formula  space group  system  functional  remark  result
CSiTaTi  R3m, no. 160  -  PET-OMat-S (machine-learned potential)  -  lowest optical phonon frequency at Γ (imaginary shown as negative) 151.7 cm-1
Co₆Ge₆Ta  P6/mmm, no. 191  -  SevenNet-0 (machine-learned potential)  -  lowest optical phonon frequency at Γ (imaginary shown as negative) -62.55 cm-1
CuPt-ordered AsGa₂P  -  -  DFT-PBE  -  lowest optical phonon frequency at Γ (imaginary shown as negative) 69.10 cm-1
Cs2CdSnCl6  P4/mmm  -  DFT-PBEsol  -  lowest optical phonon frequency at Γ (imaginary shown as negative) -37.83 cm-1
Ge₂SSe  -  2D sheet, +0.5% biaxial strain in its plane  PET-OMat-S (machine-learned potential)  doubtful: it relaxed to a cell whose proportions differ from the given one's by over 8%  lowest optical phonon frequency at Γ (imaginary shown as negative) 74.38 cm-1
NiRu  P4/mmm, no. 123  +1.5% shear strain between [001] and [100]  DFT-PBEsol  -  lowest optical phonon frequency at Γ (imaginary shown as negative) 183.8 cm-1
Ge₃Si  P-4m2, no. 115  -3% biaxial strain in the (100) plane  DFT-PBEsol  -  lowest optical phonon frequency at Γ (imaginary shown as negative) 72.39 cm-1
LaLuNb₂O₈  C2, no. 5  -  SevenNet-l3i5 (machine-learned potential)  -  lowest optical phonon frequency at Γ (imaginary shown as negative) 96.56 cm-1
lithium hydroxide (LiOH)  R3m, no. 160  -1.5% uniaxial strain along [0001]  DFT-r2SCAN  -  lowest optical phonon frequency at Γ (imaginary shown as negative) 375.3 cm-1; ε_∞ (isotropic average) 2.420
SiGe  Pmna  -3% biaxial strain in the (001) plane  Tersoff (force field)  -  lowest optical phonon frequency at Γ (imaginary shown as negative) 118.6 cm-1
CsCl-type AgMg  -  +3% uniaxial strain along [110], other dimensions held  PBE+SOC  -  lowest optical phonon frequency at Γ (imaginary shown as negative) 181.8 cm-1
La₃N₃O₄Si₂  Immm, no. 71  -  MACE-MPA-0 (machine-learned potential)  -  lowest optical phonon frequency at Γ (imaginary shown as negative) 74.76 cm-1
O₁₂SeW₃  Pmm2, no. 25  -  PET-MAD-S 1.6 (machine-learned potential)  -  lowest optical phonon frequency at Γ (imaginary shown as negative) -131.5 cm-1
Sb₄ScYb  Amm2, no. 38  -  PET-OMat-S (machine-learned potential)  -  lowest optical phonon frequency at Γ (imaginary shown as negative) 21.37 cm-1
KPb2  Fd-3m  -  DFT-PBE  -  lowest optical phonon frequency at Γ (imaginary shown as negative) 27.68 cm-1
Ag₂InSe₄Y  I-4, no. 82  -  SevenNet-l3i5 (machine-learned potential)  -  lowest optical phonon frequency at Γ (imaginary shown as negative) 28.87 cm-1